ordered GaTe0.25Se0.5S0.25 (space group Pm, No. 6) | DFT (r2SCAN) | average electron effective mass 0.26 m₀
ZrAgScS4 (space group Imma, No. 74) | DFT (PBEsol) | average electron effective mass 0.20 m₀
HfSSe (space group C2/m), sheet, 3 layers | DFT (LDA) | average electron effective mass 0.35 m₀
InGa4P4As (space group R3m) | DFT (r2SCAN) | average electron effective mass 0.11 m₀
MgHgZn2TeSe3 (space group P1) | DFT (r2SCAN) | average electron effective mass 0.12 m₀
BaCaAg2SeTeF2 (space group Imm2) | DFT (r2SCAN) | average electron effective mass 0.30 m₀
NbYN2O (space group Ima2, No. 46) | DFT (PBEsol) | average electron effective mass 0.44 m₀
Tl2SnF2BrCl3 (space group C2) | DFT (LDA) | average electron effective mass 0.80 m₀
FrICl2 (space group R-3m, No. 166) | DFT (PBEsol) | average electron effective mass 0.72 m₀
ordered Hf0.75Zr0.25MnRhGe (space group P-43m, No. 215) | DFT (r2SCAN) | average electron effective mass 1.99 m₀
Bi2PbPo4 (space group R-3m, No. 166), isolated sheet, 1L | rVV10 | average electron effective mass 0.05 m₀
Bi2NiF8 (space group C2/m, No. 12) | BEEF-vdW (remark: not the ground state; doubtful) | average electron effective mass 6.89 m₀